When β-Si₃N₄ (biaxially strained by +2.25% in the (0001) plane) is calculated with PBEsol (remark: doubtful), the mean electron effective mass is 0.81 m_e. Experiment gives Si3N4 (amorphous) an electron mass of 0.5 m_e (film, approximate value).
When SnMg₂GeO₆ [R3] (biaxially strained by +1% in the (0001) plane) is calculated with PBE, the mean electron effective mass is 0.29 m_e.
We ran r2SCAN on aluminum gallium phosphide (AlGa₅P₆) [Cm] (remark: doubtful) and found that its mean electron effective mass is 0.35 m_e.
When bismuth aluminum oxide (BiAlO₃) [R3m] (biaxially strained by +1.5% in the (0001) plane) is calculated with r2SCAN, the mean electron effective mass is 0.33 m_e.
We ran LDA on VPb₃PO₈ [R3m] and found that its mean electron effective mass is 1.10 m_e.
When ScGaN2 [P3m1] (+4.5% biaxial strain in the (11-20) plane) is calculated with WC, the mean electron effective mass is 0.20 m_e.
When barium zirconium tin oxide (Ba₂ZrSnO₆) [P4/mmm] is calculated with PBEsol, the mean electron effective mass is 0.31 m_e.
When Hf₂GeSiO₈ [Pmmm] is calculated with PBE, the mean electron effective mass is 0.31 m_e.
When calcium strontium hafnium oxide (CaSrHf₂O₆) [P4/mmm] is calculated with PBEsol, the mean electron effective mass is 0.47 m_e.
We ran r2SCAN on Pb3Ti2SnO9 [Cm] (remark: doubtful) and found that its mean electron effective mass is 1.51 m_e.
When lanthanum aluminum scandium oxide (LaAlSc₂O₆) [P3̄m1] is calculated with LDA (remark: doubtful), the mean electron effective mass is 0.89 m_e.
We ran TASK on TiSiO4 [F-43m] (on the lattice of GeSiO4) and found that its mean electron effective mass is 3.34 m_e.
When calcium cadmium oxide (Ca₅CdO₆) [Cm] ([100] axis strained by +1.5%, remaining dimensions unchanged) is calculated with PBEsol, the mean electron effective mass is 0.41 m_e.
We ran PBE on sodium silver sulfide (NaAgS) [Pnma] (pressurized to 8 GPa) (remark: doubtful: the gap is so narrow that the bands may be inverted) and found that its mean electron effective mass is 0.10 m_e.
We ran mBJ on Zn₂SSe [P3m1] and found that its mean electron effective mass is 0.24 m_e.
We ran PBE on SnC7 [P-43m] and found that its mean electron effective mass is 0.48 m_e.
When a sheet of W2S3Se (+1% biaxial strain in its plane) is calculated with GFN1-xTB (tight binding), the mean electron effective mass is 0.39 m_e.
We ran r2SCAN on magnesium zinc mercury telluride (MgZnHgTe₃) [Imm2] (under biaxial strain of +2% in the (001) plane, other dimensions fixed) and found that its mean electron effective mass is 0.09 m_e.
We ran PBEsol on scandium indium gallium oxide (ScInGa₂O₆) [R3] and found that its mean electron effective mass is 0.29 m_e.
We ran PBEsol on GeSi2O6 [C222] (+1.2% biaxial strain in the (100) plane) and found that its mean electron effective mass is 0.54 m_e.
We ran PBE on cesium bismuth tantalum chloride (Cs₄BiTaCl₁₂) [R3̄m] (biaxially strained by -1% in the (0001) plane) (remark: doubtful: the result may have an error that comes from the set-up or the analysis) and found that its mean electron effective mass is 4.76 m_e.
We ran PBEsol on calcite-type GaBO3 [R-3c] (-1.2% biaxial strain in the (0001) plane) and found that its mean electron effective mass is 0.61 m_e.
We ran PBE on indium gallium aluminum oxide (InGaAl₂O₆) [Cm] and found that its mean electron effective mass is 0.32 m_e.
When SnGe₂N₄ [R3m] is calculated with rev-vdW-DF2, the mean electron effective mass is 0.12 m_e.